low-density a-InGaZnO4 model with ρ = 5.24 g·cm⁻³, O atom (bonded to 1 In, 1 Ga and 2 Zn; 2.93 Å from the defect) at interstitial H (charge +1; as a hydroxyl; nearest metals Zn at 2.4 Å, In at 2.6 Å, In at 2.9 Å, In at 3.1 Å and Ga at 3.2 Å) by r²SCAN (remark: such values missed their lab check; a learned potential made the glass; the sign means little, as η is near 1) => electric quadrupole coupling constant C_Q of the O-17 nucleus 2.24 MHz, asymmetry parameter η of the electric field gradient tensor 0.95